Simulation summary

1. Au2 Cd1 S2 Se2 Si1 (Fmm2, no. 42): r2SCAN atomic volume 24 Å³/atom
2. In1 Ru4 Zr5 (P4/mmm, no. 123), [100] axis strained uniaxially by +2.4%: r2SCAN atomic volume 18 Å³/atom